Calculated properties

At the r²SCAN+rVV10 level, ZrO₂ (polar orthorhombic Pca2₁) doped with Y on 6.25% of the cation sublattice and charge-balanced by vacancies on 1.56% of O sites ((001) film, equibiaxial strain +3%, one SQS realization, cell contents Zr₃₀Y₂O₆₃) shows a density of 5.695 g/cm³ and an effective polar phonon frequency of 267 cm-1.
According to ωB97M-V//ωB97X-D3(BJ), the gas-phase dissociative ionization e⁻ + MgCp(NCO) → MgCp⁺ + NCO + 2 e⁻ (remark: not checked against measurements) has a thermochemical threshold energy at 0 K of 11.36 eV.
At the scalar-relativistic r²SCAN level, a two-atom system of uncharged Al and Sr in free space (putative electronic ground state) shows an energy of the next electron configuration found above the lowest (2 Å apart) of 0.30 eV, an energy of the next electron configuration found above the lowest (2.2 Å apart) of 0.71 eV, an energy of the next electron configuration found above the lowest (2.4 Å apart) of 1 eV, an energy of the next electron configuration found above the lowest (2.6 Å apart) of 0.69 eV and an energy of the next electron configuration found above the lowest (2.8 Å apart) of 0.22 eV.
At the r²SCAN level, the 11 O atoms (those within 4 Å of the defect) at an O vacancy holding one H (charge -1; as H on metal; the missing O was bonded to 2 In and 2 Ga; nearest metals Ga at 2.1 Å, In at 2.4 Å, Ga at 2.4 Å, In at 2.8 Å and In at 3.2 Å) in InGaZnO₄ quenched into the amorphous state at 270 K ps⁻¹ (remark: not checked against measurements; a learned potential made the glass; it may ionize in a larger cell; metals trap two of the electrons, and in HSE06 such forms are almost never as stable as charge +1; includes a lasting rearrangement of the glass; without the cell's charged background, about 0.2 eV higher per unit of positive charge) shows a mean initial-state O 1s binding-energy shift (relative to the same atoms without the defect) of -0.25 eV.
According to harmonic transition-state theory on r²SCAN+rVV10//rev-vdW-DF2, HCl* dissociation into Cl* and H* on C-covered Mo(110) (5.3 C atoms nm⁻²) (supercell area of 1.12 nm²) (remark: the same calculation in rev-vdW-DF2 missed its lab check on clean surfaces' barriers; an adsorbed state may be short-lived; the layer has a lower arrangement that the search missed; the saddle is mainly another motion than the bond's breaking) has a log10 of the forward rate constant in s⁻¹ (200 °C) of 12.3, a log10 of the forward rate constant in s⁻¹ (300 °C) of 12.4 and a log10 of the forward rate constant in s⁻¹ (400 °C) of 12.4.
According to ωB97M-V//ωB97X-D3(BJ), gas-phase Ir-atom loss from the Ir(NH₃)⁺ cation to form NH₃⁺ (remark: not checked against measurements) has a dissociation energy at 0 K of 4.38 eV.
At the HSE06 level, a vacancy of B beside a vacancy of N in free-standing monolayer h-BN (remark: an unsure charge correction; such values missed their lab check) shows a transition level above valence band (-1/-2) of 6.33 eV and a transition level relative to the vacuum level (-1/-2) of -0.23 eV.
According to r²SCAN+rVV10, a free-standing (001) slab of polar orthorhombic (Pca21) HfO₂ with 4 cation layers (c as polar axis, both surfaces F-substituted, each with 2 × (2 F for one O) per 26 Å², P+ and P− faces as cut) (remark: not checked against measurements; the film left that phase as it relaxed, and what it became depends on the search; rough, as the bare film leaves this phase) has an energy change from the bare film (per O replaced by 2 F, taking up HF and giving off H2O, negative if favorable) of -2.777 eV.
According to r²SCAN ΔSCF on r²SCAN+rVV10 geometries, a C atom (bonded to 3 H and Al, and to Ta of the surface; one of 2 alike) of intact adsorbed AlMe3 on distorted, bare (100) slab of cubic TaN (surface coverage 0.65 nm⁻²) (remark: its lab check passed, but had no case like this; the thin slab distorts; the surface is metastable, as it has a lower form; the slab is probably too thin, so it may be 0.4 eV off) has a core-level C 1s binding energy (from the Fermi level, calibrated to one measured line) of 284.70 eV.
According to PBEsol + dilute-defect thermodynamics, Cu₂Al₃ [P3̄m1, No. 164] (Cu excess of 0.2 at.%) (remark: the same calculation in r2SCAN missed its lab check on diffusion in compounds; a lower path may exist) has an effective activation energy at 300 °C of diffusion by the Cu vacancy, formation plus migration (along c) of 2.06 eV, an effective activation energy at 300 °C of diffusion by the Al antisite-vacancy pair, formation plus migration (along c) of 3.04 eV, an effective activation energy at 300 °C of diffusion by the Cu antisite-vacancy pair, formation plus migration (along c) of 1.43 eV, an effective activation energy at 300 °C of diffusion by the divacancy, formation plus migration (along c) of 1.40 eV and an effective activation energy at 300 °C of diffusion by the Cu interstitial, formation plus migration (along c) of 2.02 eV.
According to optB88-vdW//r²SCAN+rVV10, an inhibitor layer of 1,2-ethanedithiol (bound by ethanedithiol → C2H5S2* + H*, opening a bond of the surface) on a-SiO₂ with a surface OH coverage of 4.1 per nm² (surface cell area 1.45 nm²) (remark: r2SCAN+rVV10 missed its lab check on layers' densities and losses; one patch of a glass that a learned potential made; sensitive to the site; the slab has a lower form; this layer may not form) has a saturation coverage (until sites run out or further molecules gain over 1.3 eV less than the first) of 3.4 molecules per nm².
At the r²SCAN level, an In atom (with a share of the trapped electrons; neighbours O at 2.13, 2.19, 2.21 and 2.34 Å; nearest metal Ga at 2.72 Å; 2.93 Å from the defect) at interstitial H (charge -1; as a hydroxyl; nearest metals Zn at 2.4 Å, In at 2.5 Å, In at 2.5 Å, In at 2.6 Å and In at 2.9 Å) in amorphous 2:3:1 indium-gallium-zinc oxide (remark: a learned potential made the glass; metals trap two of the electrons, and in HSE06 such forms are almost never as stable as charge +1; includes a lasting rearrangement of the glass) shows a gain of s electrons in the atom's sphere (relative to the same atom without the defect) of 0.09.